SiS2 (P21/c), on the lattice of GeS2 | r2SCANh+SOC | calculated band gap 3.87 eV
TiSn₂Se₃S₃ (R3, No. 146) | PBEsol+DMFT | calculated band gap 0.00 eV